crystal, space group, case, theory, average nearest-neighbor distance ⟨d_NN⟩ [Å], extent of the slab's atomic coordinates along the surface normal [Å], shortest nearest-neighbor distance [Å]
tetragonal La₅SiTe₄, I4/m, "(001) surface, 12.7 Å thick film", r²SCAN, 3.083, 10.03, 2.917
cubic Sc₂IrAg, Fm3̄m, "(110) surface, 9.3 Å thick film", r²SCAN, 2.756, 7.051, 2.616
Ca5RhPd4, P4/mmm, "(110) surface, 9.9 Å film", r²SCAN, 2.889, 7.808, 2.783
rhombohedral Ti₂CSb, R3̄m, "(112̄0) surface, 4.8 Å thick film", r²SCAN, 2.303, 3.975, 2.071